Calculated properties

Formula & Case & Functional & Remark & Average rate of phonon scattering by defects at 2 THz from bond-stiffness changes alone [ns⁻¹] & Average rate of phonon scattering by defects at 3 THz from bond-stiffness changes alone [ns⁻¹] & Average rate of phonon scattering by defects at 4 THz from bond-stiffness changes alone [ns⁻¹] & Average rate of phonon scattering by defects at 6 THz from bond-stiffness changes alone [ns⁻¹] & Average rate of phonon scattering by defects at 8 THz from bond-stiffness changes alone [ns⁻¹] & Average rate of phonon scattering by defects at 12 THz from bond-stiffness changes alone [ns⁻¹] \\
\hline
4H-silicon carbide & interstitial lithium, 4H, q = +1, without phonon-carrier scattering, n_def = 1×10²⁰ cm⁻³ & PBEsol (partly with r2SCAN force constants) + T-matrix and Boltzmann transport & the same calculation in r2SCAN missed its lab check on dopants that give free carriers; the defect's scattering is probably a little low & 0.042 & 0.21 & 0.65 & 3.6 & 23 & 53 \\